When the reaction 2 Ru(acac)3(g) + 15 H2(g) + 3 SiH4(g) → Ru2Si3(s) + 15 C2H4(g) + 12 H2O(g) (acac: acetylacetonate) is calculated with r²SCAN+rVV10//rev-vdW-DF2 (remark: this method missed its lab check, putting depositions too far uphill), the reaction energy (electronic) is -2.28 eV, the reaction free energy at 200 °C with each gas at 1 bar is -7.28 eV, the reaction free energy at 300 °C with each gas at 1 bar is -8.80 eV and the reaction free energy at 400 °C with each gas at 1 bar is -10.24 eV.
We ran B2GP-PLYP-D3(BJ)//ωB97X-D3(BJ) on gaseous WCl2(OH) (name: dichloro(hydroxo)tungsten) (remark: not checked against measurements) and found that its vertical IE is 8.13 eV and its vertical electron affinity is 1.21 eV.
When wurtzite AlN with 25% Ca and 12.5% Ta on the cation sublattice (zero stress, single Al30Ca12Ta6N48 SQS, homogeneous polarization switching via the nonpolar h-BN-like phase) is calculated with DFT (r2SCAN) (remark: not checked against measurements), the ferroelectric switching barrier is 175.1 meV per formula unit, the energy of the switched state relative to the initial state, with the dopant sites unchanged is 19.9 meV per formula unit and the c-axis spontaneous polarization, half the polarization change on switching is 115.7 μC cm⁻².
We ran transition-state theory on rev-vdW-DF2//r²SCAN+rVV10 on the reaction [C6H5N]H* + Ru(EtCp)2 → [C6H5N]Ru(EtCp)* + EtCpH (Ru(EtCp)2 = bis(ethylcyclopentadienyl)ruthenium) at a full inhibitor layer of aniline (bound by aniline → C6H6N* + ½ H2; 2.6 per nm²) on clean Mo(110) (surface cell area 1.54 nm², p = 10 Pa) (remark: not checked against measurements; with estimated vibrations) and found that its log10 of the site-normalised net rate (s⁻¹) at 150 °C, parallel reactions not considered is -32.4, its log10 of the site-normalised net rate (s⁻¹) at 250 °C, parallel reactions not considered is -26.5 and its log10 of the site-normalised net rate (s⁻¹) at 350 °C, parallel reactions not considered is -22.5.
When the initial uptake of tetrakis(dimethylamido)hafnium after the inhibitor 3-hexyne (100 Pa; a full layer wherever it stays) on bare Mo(110) versus amorphous HfO2 with 6.7 OH per nm² (precursor at 10 Pa) is calculated with transition-state theory on optB88-vdW//r²SCAN+rVV10 (no better than guessing on published processes) (remark: r2SCAN+rVV10 missed its lab check on sticking probabilities; first steps on ideal surfaces, not a film's selectivity; one patch of a glass that a learned potential made; this approach missed its lab check on selectivity; uptake on Mo(110) is rough), the lg of the substrate-to-substrate uptake rate ratio, Mo(110) divided by HfO2, T = 150 °C is -27.9, the lg of the substrate-to-substrate uptake rate ratio, Mo(110) divided by HfO2, T = 250 °C is -24.5 and the lg of the substrate-to-substrate uptake rate ratio, Mo(110) divided by HfO2, T = 350 °C is -22.2.
We ran r²SCAN with half a core hole on an O atom (neighbours Ga at 1.84 Å (which has 4 O), Zn at 2.02 Å (4 O), In at 2.09 Å (6 O)) in low-density amorphous structure of InGaZnO4 at 4.75 grams per cubic centimetre (melt-quench model no. 3, without defects, 1 eV smearing, energy calibration from the experimental ZnO peak position) (remark: such values missed their lab check; a learned potential made the glass) and found that its onset energy of the oxygen K-edge NEXAFS spectrum at the 0.25 Mb level is 531.62 eV, its O K-edge XAS centroid (528–548 eV) is 538.98 eV, its energy of the 1st of 3 peaks in the oxygen K-edge X-ray absorption spectrum is 536.9 eV, its O K-edge absorption peak energy (2nd of 3 peaks) is 544.5 eV and its energy position of peak 3 of 3 in the O K-edge absorption spectrum is 547.0 eV.
When oxygen vacancy in amorphous indium–gallium–zinc oxide (In:Ga:Zn atomic ratio 2:1:2) (number of atoms: 161, sample index: 1, Fermi level: CBM, reference: ½O2) is calculated with HISS (remark: a learned potential made the glass; not checked against measurements), the formation energy E^f[X^q] of the lowest-energy site, q = +2 is 2.72 eV and the formation energy E^f[X^q] of the lowest-energy site, q = 0 is 3.07 eV.
We ran r²SCAN+rVV10//rev-vdW-DF2 on the reaction NH* → H* + N* on Mo/Si-terminated tetragonal MoSi2(110) (remark: not checked against measurements) and found that its ΔE_rxn (species adsorbed separately) is 0.12 eV.